DFT results

At the r²SCAN+rVV10 level, Ge(100) slab with HCl uptake of 3.1 molecules per square nanometre, built from the bare p(2×2) surface with buckled dimers (A = 1.28 nm² per surface cell) (remark: from a provisional projection) shows a mean H-Ge ICOHP (added H bonded to 1 Ge) of -6.13 eV and a mean H-Ge bond order ICOBI (added H bonded to 1 Ge) of 0.93.